Calculated properties

crystal  space group  case  method  remark  result
cubic La₂Bi₂O₇  Fd3̄m, cubic  -  r2SCAN meta-GGA  has imaginary modes; without LO-TO splitting  top zone-centre optical mode 479 cm^-1
γ-phosphorus(V) nitride  -  electrons  HSE06+SOC  -  Seebeck coefficient (1e+18 cm⁻³ doping, 900 K) -715 μV/K; Seebeck coefficient (1e+19 cm⁻³ doping, 900 K) -516 μV/K; Seebeck coefficient (1e+20 cm⁻³ doping, 900 K) -319 μV/K; Seebeck coefficient (1e+21 cm⁻³ doping, 900 K) -133 μV/K
tetragonal aluminum orthoarsenate  I4̄, tetragonal  -  r2SCAN meta-GGA  without LO-TO splitting  top zone-centre optical mode 980 cm^-1
tetragonal Zn₂OSe  I4̄2d, tetragonal  -  r2SCAN meta-GGA  signs depend on the cell's orientation  Pockels coefficient r41 -1.23 pm/V; Pockels coefficient r63 -1.04 pm/V